Computed values

| Formula | Space group | Case | Method | Remark | Highest Γ-point phonon frequency [cm^-1] |
|---|---|---|---|---|---|
| NaAuSnSe₂ | No. 13 | - | MACE-MPA-0 (machine-learned potential) | without LO-TO splitting | 223 |
| Nb2PtAl3 | Cmmm | -1% biaxial strain in the (001) plane | HSE06 hybrid DFT | without LO-TO splitting | 356 |